Formation energy, by material and method

NpBr3 (P63/m): calculated: r2SCAN+U -1.975 eV/atom; N12 -1.434 eV/atom; PBEsol -1.392 eV/atom; r²SCAN -2.087 eV/atom; PET-OMat-S+D3(BJ) (machine-learned potential) -1.559 eV/atom; r2SCAN+rVV10 -1.952 eV/atom; SevenNet-0+D3(BJ) (machine-learned potential) -1.47 eV/atom | expt.: -725 kJ/mol, or -1.88 eV/atom (formation enthalpy, hexagonal, 298 K)
Re3As7 (Im-3m): calculated: PBEsol -0.119 eV/atom; PBE -0.064 eV/atom; r²SCAN -0.076 eV/atom; r2SCAN+rVV10 -0.106 eV/atom | expt.: -95.395 kJ/mol, or -0.09887 eV/atom (formation enthalpy, single crystal, 298.15 K)
purple gold (AuAl2): calculated: PBE -0.434 eV/atom; PBEsol -0.46 eV/atom; LDA -0.501 eV/atom; HSE06 -0.459 eV/atom; PBE+D3(BJ) -0.396 eV/atom; SevenNet-l3i5 (machine-learned potential) -0.444 eV/atom; r2SCAN+SOC -0.535 eV/atom; r²SCAN -0.483 eV/atom | expt.: -30.2 kcal/mol, or -0.437 eV/atom (formation enthalpy, 298 K)
GdS (Fm-3m): calculated: r²SCAN -2.271 eV/atom; r2SCAN+rVV10 -2.317 eV/atom; PBE -2.1 eV/atom | expt.: -440 kJ/mol, or -2.28 eV/atom (formation enthalpy, 298 K, solution calorimetry)